First-principles data

Compound & Symmetry & Case & Method & Remark & net spin magnetization integrated over the cell [μB] & Highest spin magnetic moment among all atomic sites [μB] \\
\hline
LaSi2NbO8 & I-4m2 & neutral Si vacancy (site 1 of 2), 36-atom cell & PBE & - & 4 & 0.623 \\
InScAlN3 & P3m1 & O substituting for N (next to 3 In and 3 Sc), 16.7% O & revPBE & doubtful & 0.280 & 0.117 \\
epsilon-GaSe & - & silicon incorporated on the gallium sublattice (site 1 of 2), 1-in-16 replacement & PBE+D3(BJ) & doubtful & 0.186 & 0.015 \\
lithium tantalum niobium oxide Li$_2$TaNbO$_6$ & R3 & lead incorporated on the lithium sublattice (site 1 of 2), 1-in-8 replacement & PBE & - & 1 & 0.218 \\